DFT results

| Formula | Case | Theory | Remark | Result |
|---|---|---|---|---|
| an isolated pair of neutral Te and I atoms | lowest electronic state found, head-on collision, by centre-of-mass energy | scalar-relativistic r2SCAN | not checked against measurements | internuclear separation at closest approach for E = 1000 eV 0.747 Å; internuclear separation at closest approach for E = 3000 eV 0.536 Å |
| neutral Ti atom interacting with a neutral Hf atom in vacuum | head-on approach along the lowest potential curve found, at the stated c.m. energy | scalar-relativistic r2SCAN | not checked against measurements; r2SCAN's free Ti atom has a configuration that isn't the lowest in CCSD(T); lacks spin-orbit coupling, which matters here | internuclear separation at closest approach for E = 1 eV 1.725 Å; internuclear separation at closest approach for E = 3 eV 1.644 Å; internuclear separation at closest approach for E = 10 eV 1.487 Å; internuclear separation at closest approach for E = 30 eV 1.296 Å; internuclear separation at closest approach for E = 100 eV 1.050 Å |
| an isolated pair of neutral Ni and Ag atoms | lowest electronic state found, head-on collision, by centre-of-mass energy | scalar-relativistic r2SCAN | not checked against measurements | internuclear separation at closest approach for E = 1000 eV 0.610 Å; internuclear separation at closest approach for E = 3000 eV 0.4388 Å |
| neutral N atom interacting with a neutral Se atom in vacuum | head-on approach along the lowest potential curve found, at the stated c.m. energy | scalar-relativistic PBE0 | not checked against measurements | internuclear separation at closest approach for E = 1000 eV 0.3933 Å; internuclear separation at closest approach for E = 3000 eV 0.2474 Å |
| neutral S atom interacting with a neutral Cu atom in vacuum | head-on approach along the lowest potential curve found, at the stated c.m. energy | scalar-relativistic PBE0 | not checked against measurements | internuclear separation at closest approach for E = 1000 eV 0.4803 Å; internuclear separation at closest approach for E = 3000 eV 0.3217 Å |
| neutral Zr atom interacting with a neutral Pt atom in vacuum | head-on approach along the lowest potential curve found, at the stated c.m. energy | scalar-relativistic CCSD(T) | not checked against measurements | internuclear separation at closest approach for E = 300 eV 0.955 Å |
| an isolated pair of neutral Ar and La atoms | lowest electronic state found, head-on collision, by centre-of-mass energy | scalar-relativistic PBE0 | not checked against measurements | internuclear separation at closest approach for E = 1 eV 2.459 Å; internuclear separation at closest approach for E = 3 eV 2.169 Å; internuclear separation at closest approach for E = 10 eV 1.819 Å; internuclear separation at closest approach for E = 30 eV 1.496 Å; internuclear separation at closest approach for E = 100 eV 1.155 Å; internuclear separation at closest approach for E = 300 eV 0.863 Å |
| neutral C atom interacting with a neutral Au atom in vacuum | head-on approach along the lowest potential curve found, at the stated c.m. energy | scalar-relativistic Hartree-Fock | not checked against measurements | internuclear separation at closest approach for E = 3000 eV 0.3009 Å |